Computed values

Crystal; Case; Functional; Remark; NQCC C_Q for ¹⁷O [MHz]; Asymmetry η_Q of the quadrupole coupling tensor
amorphous InGaZnO4 of low density (5.53 g/cm³); "O atom (bonded to 2 Ga and 1 Zn; 3.64 Å from the defect) at an O vacancy (charge +2; the missing O was bonded to 1 Ga and 3 Zn; nearest metals Ga at 2.3 Å, Zn at 2.6 Å, Zn at 3.1 Å, Zn at 3.5 Å and Ga at 3.6 Å)"; r2SCAN meta-GGA; "such values missed their lab check; a learned potential made the glass"; 5.06; 0.37